Simulation summary

Formula; Space group; System; Theory; Result
molybdenum copper boride MoCu2B4; Immm; uniaxially strained by +2.25% along [010]; r2SCAN; "longest distance from Cu to its first shell of neighbours 2.336 Å; mean transverse strain -0.573 %"
Cu3InSn3Bi intermetallic; Pmm2; 1.5 GPa; r2SCAN; "longest distance from Cu to its first shell of neighbours 2.851 Å; change in volume -2.594 %"
CuAg5 intermetallic; Cmmm; -; r2SCAN; longest distance from Cu to its first shell of neighbours 2.857 Å
Ag2CuIn2 intermetallic; C2/m; (010) biaxial strain, ε = +1.5%; r2SCAN; "longest distance from Cu to its first shell of neighbours 2.734 Å; strain normal to the (010) plane -1.327 %"
lanthanum nickel copper silicide La2NiCuSi4; Amm2; (001) biaxial strain, ε = +2.4%; r2SCAN; "longest distance from Cu to its first shell of neighbours 2.489 Å; strain normal to the (001) plane -1.845 %"
barium copper selenide BaCu4Se3; Cmcm; (100) biaxial strain, ε = -1.5%; r2SCAN; "longest distance from Cu to its first shell of neighbours 2.847 Å; strain normal to the (100) plane 1.123 %"
strontium copper oxide Sr2Cu2O5; Pbam; -; r2SCAN; longest distance from Cu to its first shell of neighbours 2.084 Å
beta-copper(II) pyroarsenate; -; uniaxially strained by +0.8% along [001]; r2SCAN; "longest distance from Cu to its first shell of neighbours 1.981 Å; mean transverse strain -0.242 %"
Co2Ni2Cu3; Imm2; -; r2SCAN; longest distance from Cu to its first shell of neighbours 2.531 Å
strontium copper oxide SrCu2O3; Cmmm; -; r2SCAN; longest distance from Cu to its first shell of neighbours 1.967 Å
Ru3CoCu6Al2 intermetallic; Cm; uniaxially strained by +4.5% along [010]; PBEsol; "longest distance from Cu to its first shell of neighbours 2.985 Å; mean transverse strain -1.740 %"
copper germanide Cu5Ge; C2/m; (100) biaxial strain, ε = -3.6%; r2SCAN; "longest distance from Cu to its first shell of neighbours 2.667 Å; strain normal to the (100) plane 4.054 %"
copper indium bromide CuInBr4; C2/m; (100) biaxial strain, ε = -2.4%; r²SCAN+D3(BJ); "longest distance from Cu to its first shell of neighbours 2.671 Å; strain normal to the (100) plane 1.633 %"
barium copper oxide Ba2CuO3; Immm; uniaxially strained by -1.2% along [010]; r2SCAN; "longest distance from Cu to its first shell of neighbours 2.033 Å; mean transverse strain 0.353 %"
strontium copper oxide Sr2Cu3O5; Cmmm; uniaxially strained by -1.6% along [100]; r2SCAN; "longest distance from Cu to its first shell of neighbours 1.994 Å; mean transverse strain 0.552 %"
Pd3Cu7 intermetallic; C2/m; uniaxially strained by +1.2% along [001]; r2SCAN; "longest distance from Cu to its first shell of neighbours 2.684 Å; mean transverse strain -0.400 %"
scandium copper oxide Sc3CuO; Cmcm; 6 GPa; r2SCAN; "longest distance from Cu to its first shell of neighbours 2.942 Å; change in volume -4.993 %"
AgCu intermetallic; P2_1/m; uniaxially strained by +0.75% along [001]; r2SCAN; "longest distance from Cu to its first shell of neighbours 3.072 Å; mean transverse strain -0.254 %"
SrCaPd2CuGe3; P1; uniaxially strained by +1% along [001]; r2SCAN; "longest distance from Cu to its first shell of neighbours 2.424 Å; mean transverse strain -0.483 %"
NbWPtCu intermetallic; Pmm2; -; r2SCAN; longest distance from Cu to its first shell of neighbours 2.834 Å
AgCuAu2Sn2 intermetallic; Immm; uniaxially strained by +1% along [100]; r2SCAN; "longest distance from Cu to its first shell of neighbours 3.021 Å; mean transverse strain -0.361 %"
Mn3CuAl4; Pmmm; +1.2% biaxial strain in the (001) plane; PBEsol; "longest distance from Cu to its first shell of neighbours 2.967 Å; strain normal to the (001) plane -0.669 %"
In2Cu2Hf2Se5S; Pm; uniaxially strained by +1.5% along [100]; r2SCAN; "longest distance from Cu to its first shell of neighbours 2.663 Å; mean transverse strain -0.404 %"
hafnium scandium copper silicide HfScCu2Si2; P2_1/m; (100) biaxial strain, ε = -1.2%; r2SCAN; "longest distance from Cu to its first shell of neighbours 3.042 Å; strain normal to the (100) plane 0.801 %"